Computed values

formula, symmetry, system, method, result
ordered CaHf0.5Zr0.5Sb0.5P1.5, No. 6, -, DFT-LDA, density of electronic states g(E) within roughly 0.2 eV on either side of the Fermi level 0.192 states/eV per atom
Ag4H3F, No. 139, -, r²SCAN+SOC, density of electronic states g(E) within roughly 0.2 eV on either side of the Fermi level 0.046 states/eV per atom
SnInSb, No. 156, -, WC, density of electronic states g(E) within roughly 0.2 eV on either side of the Fermi level 0.379 states/eV per atom; average vF 9.682 10⁵ m/s
Ga3NPSb, No. 156, -, DFT (PBEsol), density of electronic states g(E) within roughly 0.2 eV on either side of the Fermi level 0.178 states/eV per atom
SnMoW, No. 139, +0.5% equibiaxial strain in (001), revTPSS, density of electronic states g(E) within roughly 0.2 eV on either side of the Fermi level 0.349 states/eV per atom
Sn3AgCa, No. 107, -, DFT (PBEsol), density of electronic states g(E) within roughly 0.2 eV on either side of the Fermi level 0.358 states/eV per atom; elastic tensor component C11 47.78 GPa; elastic tensor component C12 57.61 GPa; elastic tensor component C13 49.08 GPa; elastic tensor component C33 69.53 GPa; elastic tensor component C44 -10.14 GPa
RuTi, No. 62, -, r²SCAN+rVV10, density of electronic states g(E) within roughly 0.2 eV on either side of the Fermi level 0.666 states/eV per atom
AlIr2Sr2Si, No. 99, -, DFT-LDA, density of electronic states g(E) within roughly 0.2 eV on either side of the Fermi level 0.481 states/eV per atom
beta-ZrSi, No. 63, -1.2% uniaxial deformation along [010], DFT (r2SCAN), density of electronic states g(E) within roughly 0.2 eV on either side of the Fermi level 0.269 states/eV per atom; ΔE vs. the undeformed cell 2.552 meV per atom; tension-positive uniaxial stress -3.905 GPa
Ti2VC3, P-3m1, -, WC, density of electronic states g(E) within roughly 0.2 eV on either side of the Fermi level 0.339 states/eV per atom
Co3Ni2Cu, No. 123, -, DFT (r2SCAN), density of electronic states g(E) within roughly 0.2 eV on either side of the Fermi level 0.574 states/eV per atom; DOS spin polarization near EF -56.41 %; max. atomic spin moment ms 1.991 Bohr magnetons
TiGe2, I4/mmm, -, DFT (PBEsol), density of electronic states g(E) within roughly 0.2 eV on either side of the Fermi level 0.921 states/eV per atom; average vF 4.234 10⁵ m/s
PdCo2Si2, No. 127, -, DFT-LDA, density of electronic states g(E) within roughly 0.2 eV on either side of the Fermi level 0.536 states/eV per atom
SbSeO, No. 139, lattice fixed to that of SbSO, DFT-LDA, density of electronic states g(E) within roughly 0.2 eV on either side of the Fermi level 0.132 states/eV per atom
PdCo4Pt, No. 10, -, optB88-vdW, density of electronic states g(E) within roughly 0.2 eV on either side of the Fermi level 0.912 states/eV per atom; DOS spin polarization near EF -61.10 %; max. atomic spin moment ms 1.763 Bohr magnetons
Hf3C2N, No. 164, shear strain of +5.4% between the [0001] and [1-100] directions, hybrid DFT (HSE06), density of electronic states g(E) within roughly 0.2 eV on either side of the Fermi level 0.128 states/eV per atom; ΔE vs. the undeformed cell 24.07 meV per atom; shear stress σs 11.74 GPa
1T-PtSe2, P-3m1, +1.5% uniaxial strain along [11-20], r²SCAN+D3(BJ), density of electronic states g(E) within roughly 0.2 eV on either side of the Fermi level 0.172 states/eV per atom; average vF 3.510 10⁵ m/s; ΔE vs. the undeformed cell 1.912 meV per atom; tension-positive uniaxial stress 1.893 GPa
ScLa, P4/nmm, -, WC, density of electronic states g(E) within roughly 0.2 eV on either side of the Fermi level 1.818 states/eV per atom
NiLaCa2Ba, No. 123, -, MS-B86bl, density of electronic states g(E) within roughly 0.2 eV on either side of the Fermi level 0.861 states/eV per atom
SnTaSe2, No. 187, -2.25% uniaxial deformation along [1-100], rev-vdW-DF2, density of electronic states g(E) within roughly 0.2 eV on either side of the Fermi level 0.424 states/eV per atom; average vF 5.130 10⁵ m/s; ΔE vs. the undeformed cell 4.441 meV per atom; tension-positive uniaxial stress -2.691 GPa
SnZn2Ti3, No. 123, lattice fixed to that of Ti3Zn2Ga, vdW-DF3-opt2, density of electronic states g(E) within roughly 0.2 eV on either side of the Fermi level 0.867 states/eV per atom
AlCu2Pd, No. 123, -, MS2, density of electronic states g(E) within roughly 0.2 eV on either side of the Fermi level 0.395 states/eV per atom; average vF 6.585 10⁵ m/s
Mg3CaSr2, No. 123, -, DFT (PBEsol), density of electronic states g(E) within roughly 0.2 eV on either side of the Fermi level 0.869 states/eV per atom; direction-averaged Drude plasma frequency 4.398 eV; intraband plasma frequency ωp (E ∥ ab) 4.456 eV; intraband plasma frequency ωp (E ∥ c) 4.282 eV; orientationally averaged ρλ figure of merit 14.56 10⁻¹⁶ Ω m²; basal-plane ρλ 14.35 10⁻¹⁶ Ω m²
WMoB, No. 63, -, optB86b-vdW, density of electronic states g(E) within roughly 0.2 eV on either side of the Fermi level 0.421 states/eV per atom